[M06-SX] ordered Sn0.5Ge0.5Te (Pm): calculated band gap = 0.00 eV
[HSE06 hybrid DFT] ZnGa2STe2Se (P1): calculated band gap = 1.76 eV
[DFT-LDA] AlLaAgIn (F-43m): calculated band gap = 0.00 eV
[DFT-LDA] AsPO4 (Cmcm) (remark: doubtful: it relaxed to a cell whose proportions differ from the given one's by over 8%): lowest optical phonon at the zone centre (negative if imaginary) = 27.43 cm⁻¹